DFT results

PET-OMat-S+D3(BJ) (machine-learned potential) run on Sc4AlInN6 (Cmmm, no. 65) finished: arithmetic mean of the Voigt and Reuss shear moduli = 143.2 GPa, Hill-averaged Young's modulus = 347.0 GPa, highest zone-center phonon frequency of the computed cell = 624.3 cm^-1
PBEsol run on Ge3Si (P3m1), P substituting for Si (site 2 of 2), 25% P finished: calculated HOMO-LUMO gap = 0.000 eV
PBEsol run on Sc4InAl2GaN8 (P2/m, no. 10), point defect Zn_{Al}, 1 in 4 finished: energy of substitution = 3.5 eV
LDA run on SnSiGe2(110) slab (I-42d, no. 122), 6.3 Å film, hydrogen-capped (remark: doubtful: it includes the strain energy of another functional's geometry) finished: excess energy per unit surface area vs. the bulk and free H2 molecules = 0.185 J/m²